Calculated properties

[DFT (r2SCAN)] Co-substituted polar orthorhombic HfO2 with Co on 9.38% of cation sites and 4.69% of the O sites vacant to compensate it, fully relaxed, single Hf29Co3O61 SQS (remark: not checked against measurements): a = 5.206 Å, unit-cell parameter b = 5.031 Å, lattice constant c = 5.061 Å
[rev-vdW-DF2] adsorbed CH2C(CH2)CH2O on Ru(10-15) (remark: this method missed its lab check): formation energy w.r.t. CH4(g) + H2O(g) + H2(g) = 2.31 eV
[r2SCAN+rVV10] polar orthorhombic (Pca21) HfO2 with In on 6.25% of the cation sites and compensating vacancies on 1.56% of the O sites, (001) film at 0% biaxial strain, one quasi-random Hf30In2O63 cell: volume/cation = 33.29 Å^3, d_polar, anion average, referenced to fluorite sites = 0.268 Å, (σxx + σyy)/2 with z along the plane normal, tensile positive = 0.0 GPa
[r2SCAN with HSE06 band edges] 4H-SiC, Cd incorporated on the Si sublattice (Cd_{Si}), lattice site of multiplicity 2 and Wyckoff letter b, bonded to 4 C, bond lengths averaging 1.89 Å: zero-phonon energy for hole capture at a centre of charge -2 = 1.63 eV, dFC (hole capture, initial charge state -2) = 0.24 eV, mean energy of the phonons coupled to hole capture by a centre of charge -2 = 80 meV, lower bound to the Huang-Rhys S factor for hole capture at a centre in charge state -2 = 3.0, classical barrier height Eb for nonradiative h⁺ capture at q = -2 = 1.98 eV, photoluminescence linewidth at 300 K for recombination of a valence-band hole with the defect in charge state -2 = 0.34 eV
[ωB97X-D3(BJ)] intermediate in the gas-phase ligand metathesis MoOCl3 + AlI3 → MoOCl2I + AlClI2, doublet, with both the old and the new bonds: relative entropy at 298 K and 1 bar (vs. separated reactants) = -188.5 J/(mol K), sum of Hirshfeld charges on the atoms of the first reactant = -0.02 e, total spin population on the atoms of the first reactant = 0.97
[DFT (r2SCAN)] amorphous In-Ga-Zn oxide (In:Ga:Zn = 2:1:3), O atom (bonded to 1 In and 2 Zn; to 1 In and 3 Zn without the defect; 3.83 Å from the defect) at interstitial H (charge +1; as a hydroxyl; nearest metals In at 2.3 Å, Zn at 2.5 Å, In at 2.6 Å, Zn at 3.0 Å and In at 3.1 Å) (remark: such values missed their lab check; a learned potential made the glass): electric quadrupole coupling constant C_Q of the O-17 nucleus = 4.08 MHz, EFG tensor asymmetry = 0.21
[ωB97X-D3(BJ) (ωB97X-V for some structures)] gas-phase reaction MoOCl4 + cyclo[CH2SiH2CH2SiH2] → MoO(CH2SiH2CH2SiH2Cl)Cl3, second reactant: a molecular model of a carbosilane ring of two Si; surface modeled: a low-k organosilicate: Δ‡S at 298 K and 1 bar (singlet PES, referenced to separated reactants) = -175.0 J/(mol K), zero-point energy correction to the activation enthalpy from separated reactants (singlet pathway) = 3.5 kJ/mol
[ωB97X-D3(BJ)] gaseous GaH3(thf), name: trihydrido(tetrahydrofuran)gallium: Hirshfeld charge on Ga = 0.22 e, net Hirshfeld charge on each monatomic H ligand of the central Ga = -0.16 e, Hirshfeld charge on the tetrahydrofuran ligand = 0.25 e